{"compound": "Ga₂Al₆N₄Sb₃As", "space_group": "Cm, no. 8", "system": "[010] axis strained by +4.5%, remaining dimensions unchanged", "method": "DFT (PBEsol)", "theoretical band gap [eV]": 0.00}
{"compound": "In₂CdTe₂", "space_group": "P2₁/m, no. 11", "method": "r2SCAN meta-GGA", "volume [Å³/atom]": 31.4}